Hf$_3$PtAl$_3$Si$_2$ [P$\bar{6}$2m] by DFT-PBEsol -> average DOS within approximately ±0.2 eV of the Fermi level 0.746 states/eV per atom, modulus of rigidity (Hill average) 52.17 GPa, polycrystalline Young's modulus (Hill) 139.9 GPa, single-crystal elastic constant C11 187.2 GPa, single-crystal elastic constant C12 113.6 GPa, single-crystal elastic constant C13 126.9 GPa
Au$_2$HgSiS$_2$Se$_2$ [C2] by DFT (r2SCAN) -> formation energy from the elements -0.29 eV per atom
ScAl$_2$GaN$_4$ [Pmm2], constrained to the YAl$_2$GaN$_4$ lattice by r²SCANh -> computed bandgap 3.73 eV
HfRuI6 [P-31m], -0.75% biaxial strain in the (0001) plane by HLE16 -> computed bandgap 1.27 eV